MgCd$_{2}$Te$_{2}$S(100) surface in Imm2 by r²SCAN+rVV10 => valence band maximum below the vacuum level 5.82 eV